InYGa (space group P-62m) was studied in DFT-r2SCAN, where its volume equals 22.9 Å³/atom.

Ta₈Nb₂Pd (space group C2/m, monoclinic) (+0.8% [010] uniaxial strain) was studied in DFT-PBEsol, where its density of states within about 0.4 eV of the Fermi level equals 0.953 states/eV per atom, its energy relative to the unstrained cell equals 0.587 meV/atom and its uniaxial stress, positive in tension equals 1.379 GPa.

Within AM05, YRh₂GaSn (space group P4/nmm, tetragonal) (remark: doubtful: it includes the strain energy of another functional's geometry) is found to have an energy of formation of -0.72 eV/atom.

Within HISS, Ti₂V₂Cu₃ (space group P3m1, trigonal) is found to have a theoretical band gap of 0.00 eV.